## InGaZnO₄ (amorphous, quench rate = 270 K/ps), O atom (neighbours Zn at 1.94 Å (which has 4 O), Zn at 1.94 Å (4 O), Zn at 2.02 Å (4 O), In at 2.22 Å (4 O); 2.97 Å from the defect) at an O vacancy (charge +1; the missing O was bonded to 1 In and 3 Zn; nearest metals In at 1.8 Å, Zn at 2.2 Å, Zn at 2.4 Å, Zn at 2.5 Å and Ga at 3.5 Å)
HSE06 on r2SCAN geometries results
remark: not checked against measurements; a learned potential made the glass; it may ionize in a larger cell; this form is never the stable one in HSE06
¹⁷O isotropic hyperfine coupling constant: -98.0 MHz
smallest-magnitude principal value of the ¹⁷O hyperfine tensor: -80.0 MHz
principal value of A(¹⁷O) with the second-largest magnitude: -80.0 MHz
¹⁷O HFC tensor principal value of greatest magnitude: -134 MHz